Task: estimate the r2SCAN+rVV10 result for the band of the Si-C stretch of CH2 bonded to C and Si (mixed with the skeletal bend at Si bonded to C, two Cl and O; symmetric Si-O stretch of O bonded to two Si; one mode per cell) at the reacting site after the step O-H* + Si(nPr)Cl3 → O-Si(nPr)Cl2* + HCl on α-cristobalite SiO2(101) with 4.9 single silanols per nm² (1.6 nm² cell) (remark: not checked against measurements; the product may have lower forms).
Answer: surface-normal component of the infrared intensity per cell 0.4 km/mol

Q: What does r2SCAN+rVV10 give for the band of the bend of GeH bonded to Ge and two Si (2 modes per cell) at the reacting site after the step SiH2Cl2(g) → SiHCl2* + H* (at two bonded surface atoms (bare Ge and bare Ge)) on otherwise hydrogen-covered silicon (110) face (1.3 nm² cell) (remark: not checked against measurements; this method's intensities are noisy on Si and Ge, and weak ones by twofold or more; the product may have lower forms)?
A: The surface-normal component of the infrared intensity per cell is 0.6 km/mol.